Q: What does SevenNet-l3i5 (machine-learned potential) give for Ga₆AlN₇ [C2/m] ((100)-plane biaxial strain: -0.5%)?
A: The ΔE vs. the undeformed cell is 0.338 meV per atom and the average in-plane stress (tensile positive) is -1.172 GPa.

Task: estimate the PET-OMat-S (machine-learned potential) result for Ba₂Cu₂PSb [P6̄m2] ((0001)-plane biaxial strain: +1%).
Answer: ΔE vs. the undeformed cell 1.639 meV per atom and average in-plane stress (tensile positive) 0.968 GPa

Q: What does PBEsol give for KCu2TaSe4 [Ama2] (-2% biaxial strain in the (010) plane)?
A: The ΔE vs. the undeformed cell is 5.011 meV per atom.

Q: What does PBEsol give for monoclinic CsH₂PO₄ [P2₁/m] (uniaxially strained by -4.5% along [001], zero transverse strain)?
A: The ΔE vs. the undeformed cell is 4.018 meV per atom and the σ_uniaxial (tensile > 0) is -2.229 GPa.